Simulation summary

PBEsol predicts that Mg$_{3}$NiSi$_{2}$O$_{8}$ (Pmc2$_{1}$) (remark: doubtful) has an electron band mass of 4.75 mₑ. LDA predicts that wurtzite beryllium sulfide has a theoretical minimum direct band gap of 5.387 eV.